Simulation summary

Task: estimate the phonons at Γ and the response to a field (r2SCAN+rVV10) result for Ba2BiInS5 (Cmc2_1).
Answer: ε_static as supplied to AMSET 23.5 and effective polar optical phonon energy ħω_po 26 meV

Task: estimate the phonons at Γ and the response to a field (r2SCAN+rVV10) result for KLuZnTe3 (Cmcm).
Answer: ε_static as supplied to AMSET 12.1 and effective polar optical phonon energy ħω_po 18 meV